Calculated properties

α-cristobalite SiO<sub>2</sub>(101) surface with 4.9 single silanol groups per nm², adsorbed product of the step O-H* + Mo(NtBu)2(NMe2)2 → O-Mo(NtBu)(NHtBu)(NMe2)2*, coverage 0.61 per nm² | r2SCAN on r2SCAN+rVV10 geometries (remark: the product may have lower forms) | shift of the vacuum level by the adsorbate (relative to the adsorbate-free surface) -1.12 eV
amorphous Al2O3 with 7.2 F per nm², reacted XeF2 (split into Xe (with no bond to the surface) and 2 × F (on Al)), coverage 0.90 per nm² | r2SCAN on r2SCAN+rVV10 geometries (remark: one small patch, and a learned potential made the glass; the surface is metastable, as it has a lower form; other products may be lower) | shift of the vacuum level by the adsorbate (relative to the adsorbate-free surface) 0.36 eV
hydroxylated monoclinic HfO2(-111), with 2.3 terminal OH and 2.3 bridging OH per nm², intact adsorbed BCl3, coverage 0.76 per nm² | r2SCAN on r2SCAN+rVV10 geometries (remark: a bond of the surface opens) | shift of the vacuum level by the adsorbate (relative to the adsorbate-free surface) 0.44 eV
Si(100)-(2×1) with two H atoms per dimer, one at each end, reacted Br2 (split into 2 × Br (on Si)), coverage 0.85 per nm² | r2SCAN on r2SCAN+rVV10 geometries (remark: other products may be lower) | shift of the vacuum level by the adsorbate (relative to the adsorbate-free surface) 0.34 eV